Simulation summary

AlN (aluminium nitride), (110)-oriented film, film thickness ~11 Å / DFT-PBE / E_vac − E_CBM 2.96 eV
In3Ga3Se2STe3, two-dimensional crystal / DFT-PBE (remark: doubtful) / E_vac − E_CBM 4.41 eV
tetragonal MgHfN2 (I-42d, No. 122), (110)-oriented surface, film 3.4 angstroms in thickness / HSE06@PBE / E_vac − E_CBM 2.40 eV
CaCdBr4, two-dimensional crystal / DFT (LDA) / E_vac − E_CBM 4.52 eV
orthorhombic TeO3 (tellurium(VI) oxide) (Pnma, No. 62), (100)-oriented surface, film 13.2 angstroms in thickness / RPBE+D3 / E_vac − E_CBM 8.37 eV
SrF2 (strontium difluoride), (111)-oriented film, thickness ≈ 10 Å, Cl substituted for the outermost F / DFT-HSE06 / E_vac − E_CBM 2.69 eV
cadmium germanium diphosphide chalcopyrite, (110)-oriented surface, film 4.0 angstroms in thickness / revPBE / E_vac − E_CBM 4.12 eV [lab value: CdGeP2 (chalcopyrite, I-42d): electron affinity = 3.98 eV]
orthorhombic PdSeS (Pca21, No. 29), (010)-oriented surface, film 17.1 angstroms in thickness / HSEsol / E_vac − E_CBM 5.30 eV